Q: What does LAK ΔSCF on r2SCAN geometries give for an O atom (bonded to 3 Al at 1.76 to 1.80 Å; bonded to the added Al; 2.0 Å into the amorphous Al2O3 from the electrode's outer plane) at Al on Ta's site (0.3 Å outside the electrode's outer plane) in a stack of TaN(001)/a-Al2O3/TaN(001) MIM structure with 4.8 added oxygen atoms per nm² (remark: atoms' shifts narrowly missed their lab check; one small model of the interface; the stack has a lower, rebuilt form)?
A: The O 1s binding energy shift with respect to the same atom without the defect is 0.75 eV.

Q: What does HSE06 ΔSCF on r2SCAN geometries give for an O atom (neighbours In at 2.03 Å (which has 6 O), In at 2.06 Å (5 O), In at 2.16 Å (6 O)) in amorphous 2:1:1 indium-gallium-zinc oxide (defect-free, melt-quenched sample 4) (remark: not checked against measurements; a learned potential made the glass)?
A: The O 1s core-level binding energy shift relative to the O average in the defect-free film is -0.42 eV.

Task: estimate the HSE06 ΔSCF on r2SCAN geometries result for an O atom (neighbours Zn at 2.01 Å (which has 4 O), Zn at 2.01 Å (4 O), In at 2.15 Å (6 O), In at 2.24 Å (6 O); 2.38 Å from the defect) at an O vacancy (charge +2; the missing O was bonded to 2 In and 1 Zn; nearest metals In at 2.0 Å, In at 2.1 Å, Zn at 2.3 Å, Ga at 3.1 Å and Zn at 3.2 Å) in amorphous InGaZnO4 of low density (5.24 g/cm³) (remark: not checked against measurements; a learned potential made the glass; includes a lasting rearrangement of the glass; without the cell's charged background, about 0.2 eV higher per unit of positive charge).
Answer: O 1s core-level binding energy shift relative to the O average in the defect-free film 0.35 eV

Task: estimate the r2SCAN ΔSCF result for P on Si's site next to Sn on Si's site in α-quartz SiO2 (space group P3221) (charge +1, atom: O with 1 P at 1.52 Å and 1 Sn at 1.98 Å, 1.5 Å from the defect) (remark: such values missed their lab check).
Answer: O 1s core-level shift relative to the perfect crystal 1.82 eV, initial-state O 1s binding-energy shift with respect to the pristine crystal 2.21 eV and ΔEB(O 1s) due to final-state effects (vs. the pristine host) -0.39 eV

Q: What does LAK ΔSCF on r2SCAN geometries give for the O atom (of those within 4 Å) whose 1s level changes most at an O vacancy holding one H (charge -1; with two electrons trapped on metals) in non-crystalline Ga-Zn oxide of metal composition Ga:Zn = 1:5 (remark: not checked against measurements; a learned potential made the glass; without the cell's charged background, about 0.2 eV higher per unit of positive charge; some sites may ionize in a larger cell; most sites are probably less stable than at charge +1)?
A: The average O 1s binding energy shift of 6 sites with respect to the O average in the defect-free film is -0.51 eV, the O 1s core-level binding energy shift relative to the O average in the defect-free film (minimum over 6 sites) is -1.20 eV and the O 1s core-level shift (CLS) from the mean O 1s BE of the defect-free film, maximum across 6 sites is 0.00 eV.

Q: What does HSE06 ΔSCF on r2SCAN geometries give for an O atom (neighbours Ga at 1.81 Å (which has 4 O), In at 2.08 Å (6 O), In at 2.17 Å (5 O)) in amorphous In-Ga-Zn oxide (In:Ga:Zn = 3:1:1) (defect-free, quenched sample 4) (remark: not checked against measurements; a learned potential made the glass)?
A: The O 1s core-level binding energy shift relative to the O average in the defect-free film is -0.11 eV.

Q: What does PBEsol ΔSCF on r2SCAN+rVV10 geometries give for an O atom (in OH; bonded to H, and to Si of the surface) of reacted acetic acid (split into C2H3O (on Ni and Si) and OH (on Si)) on clean (010)-oriented NiSi surface (Pnma convention, b shorter than a and c) (adsorbed at an areal density of 0.89/nm²) (remark: not checked against measurements; the thin slab distorts; the surface is metastable, as it has a lower form; other products may be lower)?
A: The O 1s core-electron binding energy shift (ΔCEBE) from the O with bonded neighbours H and C in AcOH vapour, once the pre-adsorption work function is added to the surface value is -4.03 eV.

Task: estimate the PBEsol ΔSCF on r2SCAN geometries result for the point defect Ta_Al in α-alumina (space group R-3c) (charge +2, atom: O with 3 Al at 1.89 to 2.08 Å and 1 Ta at 1.91 Å, 1.9 Å from the defect) (remark: such values missed their lab check).
Answer: O 1s core-level shift relative to the perfect crystal 1.48 eV

Task: estimate the r2SCAN ΔSCF on HSE06 geometries result for an O atom (bonded to 3 In at 2.05 to 2.25 Å and 1 Hf at 2.26 Å; 0.7 Å into the amorphous In3GaZn2O8 from the interface) in a stack of a-HfO2/a-In3GaZn2O8 stack (remark: atoms' shifts narrowly missed their lab check; one small model of the interface).
Answer: ΔEB(O 1s) referenced to the average line position inside the a-In3GaZn2O8 layer 0.06 eV

Task: estimate the HSE06 ΔSCF on r2SCAN geometries result for an O atom (neighbours Ga at 1.85 Å (which has 4 O), Ga at 1.86 Å (4 O), In at 2.13 Å (5 O); 3.92 Å from the defect) at an O vacancy (charge 0; the missing O was bonded to 1 In and 3 Ga; nearest metals In at 1.8 Å, Ga at 2.0 Å, Ga at 2.3 Å, Ga at 2.3 Å and Zn at 3.5 Å) in amorphous 2:3:1 indium-gallium-zinc oxide (remark: not checked against measurements; a learned potential made the glass).
Answer: O 1s core-level binding energy shift relative to the O average in the defect-free film 0.43 eV

Task: estimate the HSE06 ΔSCF on r2SCAN geometries result for the point defect Sc_Hf in monoclinic hafnium oxide (charge -1, atom: O with 2 Hf at 2.02 to 2.10 Å and 1 Sc at 2.06 Å, 2.1 Å from the defect) (remark: such values missed their lab check).
Answer: O 1s XPS chemical shift vs. the equivalent site in the defect-free crystal -0.58 eV and O 1s core-level binding energy shift relative to the average over O sites in the perfect crystal -0.84 eV

Task: estimate the LAK ΔSCF on r2SCAN geometries result for an O atom (neighbours Ga at 1.87 Å (which has 4 O), Zn at 1.96 Å (4 O), Zn at 1.99 Å (4 O), Zn at 2.12 Å (4 O); 3.94 Å from the defect) at an O vacancy (charge +2; the missing O was bonded to 2 In and 2 Zn; nearest metals In at 2.0 Å, Zn at 2.4 Å, In at 2.5 Å, Zn at 3.2 Å and Zn at 3.3 Å) in amorphous In-Ga-Zn oxide (In:Ga:Zn = 1:1:2) (remark: not checked against measurements; a learned potential made the glass; includes a lasting rearrangement of the glass; without the cell's charged background, about 0.2 eV higher per unit of positive charge).
Answer: O 1s core-level binding energy shift relative to the O average in the defect-free film 0.83 eV

Task: estimate the PBEsol ΔSCF on HSE06 geometries result for an O atom (bonded to 3 Al at 1.73 to 1.89 Å; 1.8 Å from the defect's centre; 3.1 Å into the amorphous Al2O3 from the interface) at an O vacancy (charge +2; 1.9 Å into the amorphous Al2O3 from the interface) in a stack of a-HfO2/a-Al2O3 stack (remark: atoms' shifts narrowly missed their lab check; one small model of the interface; includes a wider rearrangement of the stack; the band offset between the layers probably has the wrong sign).
Answer: O 1s binding energy shift relative to the average inside the defect-free amorphous HfO2 1.37 eV, initial-state O 1s CLS vs. the mean line of the defect-free a-HfO2 interior 0.38 eV and core-hole screening part of the oxygen 1s XPS peak shift from the mean position inside the defect-free amorphous HfO2 layer 0.99 eV

Task: estimate the r2SCAN ΔSCF result for an O atom (neighbours In at 2.01 Å (which has 4 O), In at 2.17 Å (6 O), In at 2.30 Å (6 O), Zn at 2.32 Å (5 O); 2.28 Å from the defect) at an O vacancy (charge +2; the missing O was bonded to 2 In and 1 Zn; nearest metals Zn at 2.0 Å, In at 2.4 Å, In at 2.6 Å, In at 3.1 Å and Zn at 3.1 Å) in amorphous 4:2:3 indium-gallium-zinc oxide (remark: not checked against measurements; a learned potential made the glass; without the cell's charged background, about 0.2 eV higher per unit of positive charge).
Answer: O 1s core-level binding energy shift relative to the O average in the defect-free film 0.13 eV

Task: estimate the HSE06 ΔSCF on r2SCAN geometries result for an O atom (of a hydroxyl; neighbours Zn at 2.02 Å (which has 4 O), Ga at 2.03 Å (5 O), In at 2.30 Å (6 O); H at 0.971 Å; 0.97 Å from the defect) at interstitial H (charge +1; as a hydroxyl; nearest metals Ga at 2.4 Å, In at 2.5 Å, Ga at 2.5 Å, Zn at 2.6 Å and Ga at 2.9 Å) in amorphous In-Ga-Zn oxide (In:Ga:Zn = 2:2:1) (remark: a learned potential made the glass; without the cell's charged background, about 0.2 eV higher per unit of positive charge).
Answer: O 1s core-level binding energy shift relative to the O average in the defect-free film 1.84 eV

Task: estimate the HSE06 ΔSCF on r2SCAN geometries result for an O atom (of a hydroxyl; neighbours Zn at 2.05 Å (which has 4 O), In at 2.16 Å (6 O), In at 2.16 Å (6 O); H at 1.015 Å; 1.01 Å from the defect) at interstitial H (charge +1; as a hydroxyl; nearest metals Zn at 2.2 Å, Zn at 2.3 Å, In at 2.7 Å, In at 2.7 Å and In at 2.8 Å) in amorphous 4:1:1 indium-gallium-zinc oxide (remark: a learned potential made the glass; includes a lasting rearrangement of the glass; without the cell's charged background, about 0.2 eV higher per unit of positive charge).
Answer: O 1s core-level binding energy shift relative to the O average in the defect-free film 1.21 eV